DFT results

DFT-HSE06 predicts that bismuth substituting for sulfur in Ge4SeS3 (#2) (ordered-alloy cell, site 2i, Ge coordination number 3, mean interatomic distance to these Ge atoms 2.43 Å) (remark: not checked against measurements) has a 0–0 transition energy for electron capture starting from charge state 0 of 1.11 eV, a Franck–Condon shift for electron capture at charge 0 of 0.23 eV, an average phonon energy for electron capture in charge state 0 of 19 meV, a lower-bound Huang-Rhys factor for capture of an electron by the defect with charge 0 of 12.0, a classical barrier for nonradiative electron capture in the 0 charge state of 0.84 eV and an emission peak energy for radiative electron capture in charge state 0 of 0.88 eV.
harmonic transition-state theory on optB88-vdW//rev-vdW-DF2 predicts that the reaction Ni(iPr-amd)* → Ni* + iPr-amd* on Al-terminated Ni2Al3(10-11) (iPr-amd: N,N'-diisopropylacetamidinate) (remark: the same calculation in rev-vdW-DF2 missed its lab check on barriers) has a log10 kf(200 °C) in s⁻¹ of 2.6, a log10 kf(300 °C) in s⁻¹ of 4.4, a log10 kf(400 °C) in s⁻¹ of 5.7 and a lg(k_rev/s⁻¹) at 300 °C, site-normalised, unit coverages of 2.7.
r2SCAN molecular dynamics predicts that one impact of a neutral 25 eV Ar atom on AlN(0001), with NH2 on three in four of the top Al atoms and NH3 on the rest (incident along the normal, on a line that passes 0.88 Å from H 0.5 Å above the top and 0.77 Å from H 0.3 Å above the top, slab at 0 K, depths below the host's highest atom, negative above it) (remark: one trajectory, not a mean) has a distance of the incident particle from the nearest target atom 110.2 fs into the simulation of 2.21 Å, a distance of the incident particle from the nearest target atom 138.3 fs into the simulation of 1.99 Å, a distance of the incident particle from the nearest target atom 159.3 fs into the simulation of 2.40 Å, a distance of the incident particle from the nearest target atom 177.6 fs into the simulation of 2.52 Å and a distance of the incident particle from the nearest target atom 195.2 fs into the simulation of 3.21 Å.
r2SCAN+rVV10//rev-vdW-DF2 predicts that CH3 adsorbate on CoSi2(111) (Si termination) precovered with diisopropyl-diazabutadiene at 0.7 nm⁻² (1.49 nm² cell, iPr-dad: 1,4-diisopropyl-1,4-diazabutadiene) (remark: the same calculation in rev-vdW-DF2 missed its lab check on clean surfaces; the clean surface's cell may differ in width) has an E_ads − E_ads(clean surface), positive if weaker of 0.02 eV.
r2SCAN on r2SCAN+rVV10 geometries predicts that a Si atom (bonded to 3 O and C) of intact adsorbed Si(nPr)(OMe)3 on Ru(0001) slab with an ordered (2×2) overlayer of O adatoms in threefold hcp positions (¼ monolayer) (adsorbed at an areal density of 0.57/nm²) has a ground-state Bader charge of Si of 3.07 e, a Bader charge of Si with the core hole (hole charge included) of 2.87 e and an adsorbate Bader electron gain in the core-hole state (overstates charge transfer) of 0.32.
LAK on r2SCAN geometries gives an O atom (bonded to 2 In and 2 Zn; 2.94 Å from the defect) at an O vacancy (charge 0; the missing O was bonded to 3 In and 1 Zn; nearest metals In at 1.7 Å, In at 2.2 Å, Zn at 2.3 Å, In at 2.7 Å and Zn at 3.4 Å) in a-InZnO (In:Zn = 2:1) (remark: such values missed their lab check; a learned potential made the glass; it may ionize in a larger cell) a ¹⁷O C_Q of 2.95 MHz.
HSE06 on r2SCAN geometries gives an O atom (bonded to 1 Ga and 2 Zn; 2.78 Å from the defect) at an O vacancy (charge 0; the missing O was bonded to 1 Ga and 3 Zn; nearest metals Zn at 1.4 Å, Ga at 1.7 Å, Zn at 1.9 Å, Zn at 2.4 Å and Zn at 3.4 Å) in amorphous Ga-Zn oxide (Ga:Zn = 1:2) (remark: such values missed their lab check; a learned potential made the glass) a ¹⁷O C_Q of 4.92 MHz.
r2SCAN on r2SCAN+rVV10 geometries predicts that a Cl atom (in Cl3Si; bonded to Si; one of 6 alike) of the adsorbed product of the step Si2Cl6 → SiCl3* + SiCl3* (SiCl3 = trichlorosilyl) on bare Ge(100) in the p(2×2) buckled-dimer reconstruction (adsorbed at an areal density of 0.78/nm²) (remark: the product may have lower forms) has a ground-state Bader charge of Cl of -0.76 e, a Bader charge of Cl with the core hole (hole charge included) of -0.03 e, an adsorbate Bader electron gain in the core-hole state (overstates charge transfer) of 0.29 and a range of initial-state Cl 2p3/2 core-level shifts among like atoms (max − min) of 0.22 eV.
DFT-HSE06 gives interstitial Zn atom in the vicinity of the a-Al2O3/a-InGaZn4O7 interface (1.9 Å into the amorphous InGaZn4O7 from interface 1, bonded to 4 O at charge +2) (remark: one site in one model; the defect moves or rebonds away from this site) a net spin moment of the cell at charge +2 of 0.00 μ_B, a shortest bond length of the Zn atom, to O, charge state +2 of 1.919 Å and an intrinsic atomic orbital charge, Zn atom, q = +2 of 1.51 e.
RPBE//rev-vdW-DF2 gives the reaction Ni(CH2CHCH2)(Cp)* → Ni(CH2CHCH2)* + (Cp)* on Al/Ni-terminated NiAl(110) precovered with 10.7 H per nm² (in-plane cell area 0.94 nm²) (remark: a lower path may have been missed; DFT didn't follow the whole path) an energy of the activated complex relative to the reactant in the gas phase of 1.36 eV.
DFT-r2SCAN gives indium substituting for hafnium next to niobium substituting for hafnium in monoclinic HfO2 (charge state 0) a Bader charge of one O atom 3.1 Å from the defect center (lower value of the 2 types at that distance) of -1.34 e, a mean net Bader charge of 2 oxygen atoms located 3.1 Å from the center of the defect (algebraically higher of 2 site types there) of -1.26 e, a Bader charge of one Hf atom 3.2 Å from the defect center of 2.65 e, a Bader charge of one O atom 3.3 Å from the defect center of -1.26 e, a Bader charge of one O atom 3.8 Å from the defect center of -1.33 e and a Bader charge of one O atom 3.9 Å from the defect center of -1.34 e.
PBE0-D3(BJ)//ωB97X-D3(BJ) predicts that gaseous HfO2 (name: hafnium dioxide) has an EA_adiab of 2.10 eV.
HSE06-D3(BJ)//r2SCAN+rVV10 gives the reaction B-O-H* + TiCl4 → B-O-TiCl3* + HCl (next cycle's ligand exchange; following O-H* + BCl3 → O-BCl2* + HCl and then O-BCl2* + H2O → O-BCl(OH)* + HCl and then O-BCl(OH)* + H2O → O-B(OH)2* + HCl; the grafted B is bonded to one O of the surface) on α-cristobalite SiO2(101) surface with 4.9 single silanol groups/nm² (in-plane supercell area of 1.63 nm²) (remark: r2SCAN+rVV10 missed its lab check on barriers) an intrinsic activation energy (adsorbed state to transition state) of 0.92 eV, an energy of the activated complex with the isolated reactants taken as zero of 0.22 eV, a reverse barrier height measured from the adsorbed product state of 0.36 eV and a maximum rise in energy from any state to a later one on the full reaction and desorption profile of 0.92 eV.
r2SCAN+rVV10 on rev-vdW-DF2 geometries gives an ordered monolayer of the thiol C10H5F17S (R-SH → RS* + H*, R = 1H,1H,2H,2H-perfluorodecyl, H* on a surface anion) on clean h-La2O3(0001) surface (2.99 molecules/nm², 2 per cell) (remark: not checked against measurements; includes a rearrangement of the surface) a grafting energy per molecule from the vapour onto the ungrafted surface (favourable when negative) of -2.02 eV.
r2SCAN+rVV10 predicts that the band of the antisymmetric N-C stretch of CH3 bonded to N (mixed with the rock of CH3 bonded to N; the 2nd highest in wavenumber of 3 such; one mode per cell) at the reacting site after the step HfCp(NMe2)3 → Hf(C5H5)(NMe2)2* + NMe2* on bare buckled-dimer Si(100)-p(2×2) surface (in-plane cell area of 1.2 nm²) (remark: the product may have lower forms) has a harmonic vibrational frequency of 1143 cm^-1.
r2SCAN+rVV10 predicts that ZnEt2 adsorbed on hydroxylated α-Al2O3(1-102), with 4.1 terminal OH and 4.1 bridging OH per nm² (non-dissociative adsorption, θ = 0.82 nm⁻²) (remark: not checked against measurements) has an electronic adsorption energy ΔE_ads, exothermic negative of -1.46 eV.